Simulation summary

HSE06 gives CdNpCl₆ [C2/m] a calculated least direct gap of 3.47 eV.
r2SCAN+rVV10 predicts that EuAl₂Se₄ [Cccm] has a site moments (Eu) of 6.92 μB.
r2SCAN predicts that V₂IrC [P6₃/mmc] has a field gradient Vzz (V) of -0.35 ×10²¹ V/m², a field gradient's asymmetry (V) of 0.00, a quadrupole coupling size (V) of 0.441 MHz, a highest NQR line (V) of 0.094 MHz and a field gradient Vzz (C) of 0.03 ×10²¹ V/m².
r2SCAN+rVV10 gives Rb₃YSb₂Se₆ [C2/m] an electrons per atom (filled shells, Rb 4p) of 6.0, a band centre from the valence band top (filled shells, Rb 4p) of -11.06 eV, an electrons per atom (filled shells, Y 4d) of 1.7, an electrons per atom (filled shells, Sb 5s) of 2.0, a band centre from the valence band top (filled shells, Sb 5s) of -7.86 eV and an electrons per atom (filled shells, Sb 5p) of 2.3.
r2SCAN+rVV10 predicts that NbW₂Se₂S₄ [R3m] has a bulk modulus of 56 GPa.
r2SCAN+SOC gives AsP [C2/m] a valence spin splitting of 0.00 meV, a valence spin splitting coefficient α of 0.00 eV Å, a conduction spin splitting of 0.00 meV and a conduction spin splitting coefficient α of 0.00 eV Å.
r2SCAN predicts that Rb2EuNb2O7 [I4/mmm] has a nearest neighbours (Nb–O) of 1.85 Å, a nearest neighbours (Eu–O) of 2.73 Å and a nearest neighbours (Rb–O) of 2.86 Å.
r2SCAN+rVV10 gives C20H28MgNa2O26 [C2/m] a gap slope with pressure of -282 meV/GPa, a calculated gap slope with log volume of 5.23 eV, a calculated least direct gap slope with log volume of 5.25 eV and a hydrostatic bulk modulus of 18.5 GPa.